DFT results

At the PBEsol level, C15 ScAl$_{2}$ (Fd-3m) shows a density of 3.082 g/cm³, a mean distance to the nearest neighbour of 2.814 Å, a lattice constant a of 7.527 Å and a mean distance from the Sc site to its 16 nearest neighbours of 3.155 Å. Experiment gives it a density of 3.017 g/cm³ (X-ray density) and a = 7.58 Å (Cu2Mg type). According to r2SCAN+D3(BJ), HfSSe (P2) has a density of 5.498 g/cm³, a mean distance to the nearest neighbour of 2.428 Å, a lattice constant a of 3.870 Å, a lattice constant b of 5.747 Å, a lattice constant c of 3.931 Å and a β of the conventional cell of 90.01 °. According to r2SCAN, La$_{4}$Au$_{3}$Ga (Pmm2) has a density of 9.055 g/cm³, a mean distance to the nearest neighbour of 3.114 Å, a lattice constant a of 4.095 Å, a lattice constant b of 4.712 Å, a lattice constant c of 11.56 Å and a mean distance from the Ga site to its 9 nearest neighbours of 3.166 Å. At the PBEsol level, K$_{2}$Au$_{4}$AsP (P1) shows a density of 6.515 g/cm³, a mean distance to the nearest neighbour of 2.662 Å, a lattice constant a of 7.987 Å, a lattice constant b of 8.535 Å and a lattice constant c of 12.78 Å.